Calculated properties

LiSrB<sub>3</sub>S<sub>6</sub> (Cc)
functional: PBE+D3
energy of formation: -1.01 eV/atom

Ti<sub>2</sub>GeO<sub>6</sub> (C2)
functional: GGA-PBE
energy of formation: -2.53 eV/atom

CuZnS<sub>4</sub> (P2<sub>1</sub>/c)
functional: r²SCAN
energy of formation: -0.35 eV/atom

Fe<sub>3</sub>Ni<sub>2</sub> (C2/m)
functional: LDA
remark: doubtful: it includes the strain energy of another functional's geometry
energy of formation: 0.09 eV/atom

LuAlB4 (Cmmm)
functional: vdW-DF-C09
remark: doubtful: it includes the strain energy of another functional's geometry
energy of formation: -0.57 eV/atom

ordered Ga<sub>0.5</sub>Al<sub>0.5</sub> (Pm)
functional: LDA
remark: doubtful: it includes the strain energy of another functional's geometry
energy of formation: 0.05 eV/atom

HfCoNiSi<sub>2</sub> (C2/m)
functional: MACE-MPA-0 (machine-learned potential)
energy of formation: -0.76 eV/atom

ScAlB<sub>10</sub>N<sub>12</sub> (Imm2)
functional: LDA
remark: doubtful: it includes the strain energy of another functional's geometry
energy of formation: -1.48 eV/atom

PbO (Pmn21), sheet, 1 layer
functional: PBE+D3(BJ)
energy of formation: -1.03 eV/atom

Ba<sub>2</sub>SrPbO (P4/mmm)
functional: MACE-MPA-0 (machine-learned potential)
energy of formation: -1.43 eV/atom

Cs<sub>3</sub>RbAs<sub>4</sub>O<sub>8</sub> (Pm)
functional: SCAN
remark: doubtful: it includes the strain energy of another functional's geometry
energy of formation: -1.69 eV/atom

Na<sub>2</sub>TaAsO<sub>6</sub> (R-3)
functional: GGA-PBE
energy of formation: -1.98 eV/atom

HfZrTi<sub>2</sub>Mo<sub>2</sub>N<sub>6</sub> (Pm)
functional: r²SCAN
energy of formation: -1.44 eV/atom

Al<sub>3</sub>SbAs<sub>2</sub> (Cmc2<sub>1</sub>)
functional: PET-MAD-S 1.6 (machine-learned potential)
energy of formation: -0.47 eV/atom

V<sub>2</sub>RuIrO<sub>8</sub> (P2/m)
functional: LDA
energy of formation: -1.96 eV/atom

BiSbTe3 (P2/m)
functional: PET-OMat-S+D3(BJ) (machine-learned potential)
energy of formation: -0.17 eV/atom

Ba<sub>4</sub>Nb<sub>2</sub>O<sub>9</sub> (P6<sub>3</sub>/m)
functional: LDA
remark: doubtful: it includes the strain energy of another functional's geometry
energy of formation: -3.28 eV/atom

orthorhombic SrCuO<sub>2</sub>
functional: WC
remark: doubtful: it includes the strain energy of another functional's geometry
energy of formation: -1.86 eV/atom

LiAlO<sub>2</sub> (P4<sub>1</sub>2<sub>1</sub>2)
functional: r²SCAN
energy of formation: -2.96 eV/atom
experiment: formation enthalpy -1188.7 kJ/mol (γ, 298.15 K, solution calorimetry)

CsZnBAs<sub>2</sub>O<sub>8</sub> (P-1)
functional: MACE-MPA-0 (machine-learned potential)
energy of formation: -1.81 eV/atom

SnSiO4 (C2)
functional: PBEsol+D3
remark: doubtful: it relaxed to a cell whose proportions differ from the given one's by over 8%
energy of formation: -1.96 eV/atom

Sn<sub>3</sub>PtSe<sub>8</sub> (C2/m)
functional: rev-vdW-DF2
energy of formation: -0.37 eV/atom

ZrTiW<sub>2</sub>N<sub>2</sub> (Amm2)
functional: GGA-PBE
remark: doubtful: the cell's symmetry or starting geometry may have kept it from a lower structure
energy of formation: -0.65 eV/atom

La<sub>2</sub>LuYO<sub>6</sub> (Pm)
functional: SevenNet-l3i5+D3(BJ) (machine-learned potential)
energy of formation: -3.57 eV/atom

Co2Pd2Ag5Sn3 (P3m1)
functional: GGA-PBE
remark: doubtful: it includes the strain energy of another functional's geometry
energy of formation: 0.06 eV/atom

CsKAgSbCl<sub>6</sub> (F-43m)
functional: GGA-PBEsol
energy of formation: -1.31 eV/atom

AlGa2Nb3N8 (Pm)
functional: rev-vdW-DF2
energy of formation: -0.78 eV/atom

TiNb3Ru6Al2 (P-3m1)
functional: GGA-PBEsol
energy of formation: -0.59 eV/atom

GaSc<sub>2</sub>BN<sub>4</sub> (Aem2)
functional: LDA
remark: doubtful: it includes the strain energy of another functional's geometry
energy of formation: -1.38 eV/atom

Na<sub>4</sub>BaSrCd<sub>2</sub>Sb<sub>4</sub> (Pm)
functional: SevenNet-l3i5 (machine-learned potential)
energy of formation: -0.63 eV/atom

InTe (P6<sub>3</sub>/mmc)
functional: PBE+D3
remark: doubtful: it includes the strain energy of another functional's geometry
energy of formation: -0.33 eV/atom
experiment: InTe (I4/mcm): formation enthalpy -17.2 kcal/mol (298 K)

Ni<sub>3</sub>Sn<sub>2</sub>Sb<sub>2</sub> (C2/m)
functional: PET-OMat-S (machine-learned potential)
energy of formation: -0.20 eV/atom